{"formula": "Zr9C2N4", "sg": "P-3c1", "xc": "r2SCAN", "largest atomic moment [μB]": 0.02, "magnetisation [T]": 0.03, "size of the spin polarisation at Fermi level [%]": 12}
{"formula": "Ir5MnRe4", "sg": "No. 51", "xc": "r2SCAN", "largest atomic moment [μB]": 3.52, "magnetisation [T]": 0.00, "size of the spin polarisation at Fermi level [%]": 0.00, "lead of parallel spins over the best other order [meV per magnetic atom]": -278}
{"formula": "LaNi4Rh", "sg": "Cmmm", "xc": "r2SCAN", "largest atomic moment [μB]": 0.62, "magnetisation [T]": 0.29, "size of the spin polarisation at Fermi level [%]": 52, "lead of parallel spins over the best other order [meV per magnetic atom]": 7}
{"formula": "V2SnBr6", "sg": "No. 17", "xc": "r2SCAN", "largest atomic moment [μB]": 2.50, "magnetisation [T]": 0.00, "lead of parallel spins over the best other order [meV per magnetic atom]": -93}
{"formula": "TiBr3", "sg": "No. 70", "xc": "r2SCAN+rVV10", "largest atomic moment [μB]": 0.83, "magnetisation [T]": 0.00}
{"formula": "Ti2CrFeAc2Ba2O12", "sg": "No. 122", "xc": "r2SCAN", "largest atomic moment [μB]": 3.89, "magnetisation [T]": 0.00, "lead of parallel spins over the best other order [meV per magnetic atom]": -26}
{"formula": "La3AsN", "sg": "No. 63", "xc": "r2SCAN", "largest atomic moment [μB]": 0.15, "magnetisation [T]": 0.00, "size of the spin polarisation at Fermi level [%]": 0.00, "lead of parallel spins over the best other order [meV per magnetic atom]": -26}
{"formula": "Th6Ni4MgN11", "sg": "No. 71", "xc": "r2SCAN+rVV10", "remark": "the magnetic order is undecided", "largest atomic moment [μB]": 0.12, "magnetisation [T]": 0.01, "size of the spin polarisation at Fermi level [%]": 1, "lead of parallel spins over the best other order [meV per magnetic atom]": 1}
{"formula": "Sn2Co", "sg": "No. 140", "xc": "r2SCAN", "largest atomic moment [μB]": 0.59, "magnetisation [T]": 0.00, "size of the spin polarisation at Fermi level [%]": 0.00, "lead of parallel spins over the best other order [meV per magnetic atom]": -18.3}
{"formula": "Ga8Co9Sb2", "sg": "No. 139", "xc": "r2SCAN", "remark": "the magnetic order is undecided", "largest atomic moment [μB]": 0.97, "magnetisation [T]": 0.05, "size of the spin polarisation at Fermi level [%]": 13, "lead of parallel spins over the best other order [meV per magnetic atom]": -34}
{"formula": "IrCo36B35", "sg": "No. 1", "xc": "r2SCAN", "remark": "the magnetic order is undecided", "largest atomic moment [μB]": 0.88, "magnetisation [T]": 0.03, "size of the spin polarisation at Fermi level [%]": 7}
{"formula": "Y3PuGe3", "sg": "C2", "xc": "r2SCAN", "largest atomic moment [μB]": 4.90, "magnetisation [T]": 0.00, "size of the spin polarisation at Fermi level [%]": 0.00, "lead of parallel spins over the best other order [meV per magnetic atom]": -12.5}
{"formula": "Mo8PdCo7Sr16O48", "sg": "No. 1", "xc": "r2SCAN+U", "remark": "the magnetic order is undecided", "largest atomic moment [μB]": 2.62, "magnetisation [T]": 0.01, "lead of parallel spins over the best other order [meV per magnetic atom]": -13}
{"formula": "Hg8GdP15", "sg": "No. 1", "xc": "r2SCAN+rVV10", "remark": "the magnetic order is undecided", "largest atomic moment [μB]": 7.02, "magnetisation [T]": 0.15, "lead of parallel spins over the best other order [meV per magnetic atom]": 0.0}
{"formula": "Cr11O15Cl3", "sg": "R-3", "xc": "r2SCAN+U+rVV10", "largest atomic moment [μB]": 2.43, "magnetisation [T]": 0.00, "lead of parallel spins over the best other order [meV per magnetic atom]": -46}
{"formula": "Ga3Ni2Co", "sg": "No. 164", "xc": "r2SCAN", "largest atomic moment [μB]": 1.25, "magnetisation [T]": 0.00, "size of the spin polarisation at Fermi level [%]": 0.00, "lead of parallel spins over the best other order [meV per magnetic atom]": -12}
{"formula": "cubic Laves phase Co2Nb", "xc": "r2SCAN", "largest atomic moment [μB]": 1.60, "magnetisation [T]": 1.00, "size of the spin polarisation at Fermi level [%]": 4, "lead of parallel spins over the best other order [meV per magnetic atom]": 67}
{"formula": "Nb2Co3Rh3", "sg": "Im-3m", "xc": "r2SCAN", "remark": "the magnetic order is undecided", "largest atomic moment [μB]": 1.45, "magnetisation [T]": 0.35, "size of the spin polarisation at Fermi level [%]": 52, "lead of parallel spins over the best other order [meV per magnetic atom]": 4}
{"formula": "AlGaFe", "sg": "No. 107", "xc": "r2SCAN", "largest atomic moment [μB]": 1.36, "magnetisation [T]": 0.00, "size of the spin polarisation at Fermi level [%]": 0.00, "lead of parallel spins over the best other order [meV per magnetic atom]": -140}
{"formula": "Mo3MgB8", "sg": "No. 12", "xc": "r2SCAN", "remark": "the magnetic order is undecided", "largest atomic moment [μB]": 0.33, "magnetisation [T]": 0.00, "size of the spin polarisation at Fermi level [%]": 0.00, "lead of parallel spins over the best other order [meV per magnetic atom]": -3}
{"formula": "Cr2AgAs2S4", "sg": "No. 156", "xc": "r2SCAN", "remark": "the magnetic order is undecided", "largest atomic moment [μB]": 2.74, "magnetisation [T]": 0.38, "size of the spin polarisation at Fermi level [%]": 75, "lead of parallel spins over the best other order [meV per magnetic atom]": 2}
{"formula": "TlTcFe2", "sg": "No. 63", "xc": "r2SCAN", "remark": "the magnetic order is undecided", "largest atomic moment [μB]": 2.99, "magnetisation [T]": 0.98, "size of the spin polarisation at Fermi level [%]": 24, "lead of parallel spins over the best other order [meV per magnetic atom]": 0.0}
{"formula": "Co2P", "sg": "No. 129", "xc": "r2SCAN", "largest atomic moment [μB]": 1.09, "magnetisation [T]": 0.00, "size of the spin polarisation at Fermi level [%]": 0.00, "lead of parallel spins over the best other order [meV per magnetic atom]": -19.8}
{"formula": "Co3Nb", "sg": "No. 194", "expt.": "Co3Nb (C15, Fd-3m): saturation moment per atom 0.128 μB", "xc": "r2SCAN", "largest atomic moment [μB]": 1.22, "magnetisation [T]": 0.00, "size of the spin polarisation at Fermi level [%]": 0.00, "lead of parallel spins over the best other order [meV per magnetic atom]": -6}